Calculated properties

Q: What does r2SCAN+rVV10 give for O₂/a-HfO₂ with 6.7 surface OH groups per nm² (not dissociated, surface concentration 0.84E14 cm-2) (remark: one small patch, and a learned potential made the glass)?
A: The adsorption-induced deformation energy of the surface is 0.00 eV, the molecular deformation energy on adsorption is 0.00 eV, the interaction term of the adsorption energy, with adsorbate and surface in their deformed geometries is -0.28 eV, the nonlocal dispersion contribution to the adsorption energy is -0.16 eV, the change in zero-point vibrational energy on adsorption is 0.02 eV and the maximum adsorbate vibrational wavenumber (harmonic approximation) is 1607 cm^-1.

Task: estimate the r2SCAN+rVV10 result for 1,3-dimethylimidazol-2-ylidene adsorbed on bare TiN(100) (not dissociated, surface concentration 0.86E14 cm-2).
Answer: adsorption-induced deformation energy of the surface 0.21 eV, molecular deformation energy on adsorption 0.11 eV, interaction term of the adsorption energy, with adsorbate and surface in their deformed geometries -1.91 eV and nonlocal dispersion contribution to the adsorption energy -0.49 eV

Q: What does r2SCAN+rVV10 give for MeSH adsorbed on bare monoclinic WO3(001) (coverage 0.92 per nm², intact)?
A: The adsorption-induced deformation energy of the surface is 0.18 eV, the molecular deformation energy on adsorption is 0.01 eV, the interaction term of the adsorption energy, with adsorbate and surface in their deformed geometries is -1.28 eV, the nonlocal dispersion contribution to the adsorption energy is -0.31 eV, the change in zero-point vibrational energy on adsorption is 0.07 eV and the maximum adsorbate vibrational wavenumber (harmonic approximation) is 3166 cm^-1.

Task: estimate the r2SCAN+rVV10 result for SiF₄ adsorbed on the clean W(110) surface (not dissociated, surface concentration 0.88E14 cm-2) (remark: partly dissociated, with a bond stretched by over 18%; at best metastable, as a reacted form is lower in r2SCAN+rVV10).
Answer: adsorption-induced deformation energy of the surface 0.26 eV, molecular deformation energy on adsorption 5.49 eV, interaction term of the adsorption energy, with adsorbate and surface in their deformed geometries -6.67 eV, nonlocal dispersion contribution to the adsorption energy -0.39 eV, change in zero-point vibrational energy on adsorption -0.03 eV and maximum adsorbate vibrational wavenumber (harmonic approximation) 920 cm^-1